Q: What does LDA give for Ti<sub>9</sub>In<sub>2</sub>GaN<sub>3</sub> (P-3m1, No. 164)?
A: The density of states within about 0.4 eV of the Fermi energy is 1.107 states/eV per atom.

Q: What does SG4 give for WVRe2Te8 (Imm2) (remark: doubtful: the average over energy may be far from the value at the Fermi level itself, and can even change the other way)?
A: The density of states within about 0.4 eV of the Fermi energy is 0.610 states/eV per atom.